Computed values

| Compound | Space group | Case | Functional | Remark | Result |
|---|---|---|---|---|---|
| Rb2TeSe4 | C2/m, no. 12 | - | Boltzmann equation in r2SCAN+rVV10 | - | proportion of κ_L due to wave-like phonon tunnelling at 300 K (Boltzmann equation, r2SCAN) 11.61 %; lattice thermal conductivity anisotropy ratio κ_max/κ_min at 300 K (BTE, r2SCAN) 2.04; lowest directional κ_L at 300 K (r2SCAN, phonon BTE) 0.69 W/(m·K); ⟨Γ/ω⟩ (phonon BTE, r2SCAN, 300 K) 3.50 %; κ_l,avg (300 K, phonon BTE, r2SCAN) 0.98 W/(m·K); mean phonon thermal conductivity κ_ph at 300 K and 50 nm grain size calculated using r2SCAN with van der Waals corrections 0.800 W/(m·K) |
| Tb2Co3Ge5 | Ibam | wavelength: 633, thickness: 10 | PBEsol, from the optical spectrum | - | plasma frequency of the Drude term 2.49 eV |
| terbium cobalt germanide (Tb3Co2Ge3) | Cmcm, no. 63 | - | r2SCAN | 4f moments left out | largest local moment 1.33 μ_B; magnetic polarization J 0.00 T; magnitude of the spin polarization at the Fermi level 0.00 %; lowest energy among non-FM spin configurations, referenced to FM -7 meV per magnetic atom |
| AgInGeSe4 | I-4, no. 82 | - | Boltzmann equation in r2SCAN+rVV10 | - | proportion of κ_L due to wave-like phonon tunnelling at 300 K (Boltzmann equation, r2SCAN) 2.72 %; lattice thermal conductivity anisotropy ratio κ_max/κ_min at 300 K (BTE, r2SCAN) 1.10; lowest directional κ_L at 300 K (r2SCAN, phonon BTE) 2.14 W/(m·K); ⟨Γ/ω⟩ (phonon BTE, r2SCAN, 300 K) 1.91 %; κ_l,avg (300 K, phonon BTE, r2SCAN) 2.28 W/(m·K) |
| CCTO (CaCu3Ti4O12) | - | - | r2SCAN+U | - | Γ_4ph/Γ_total of heat-carrying phonons at 300 K (r2SCAN+U, BTE) 7.3 % |
| yttrium iridium oxide (Y3IrO) | Cmcm, no. 63 | - | the bands' velocities (r2SCAN, with PBEsol's spin-orbit correction) | - | Drude plasma frequency calculated with r2SCAN 2.10 eV |
| ZnSnBi2 | I-42d | - | r2SCAN+rVV10, with independent particles | - | Im(ñ) of the film at 193 nm 1.98; 193 nm refractive index (RI) of the film 0.82; film thickness required to reach an optical density of 3 at 193 nm 58 nm |
| Bi2GeTe4 | R-3m | - | r2SCAN's bands fitted to HSE06's (with spin-orbit coupling) | - | input bandgap (HSE06+SOC) 0.08 eV |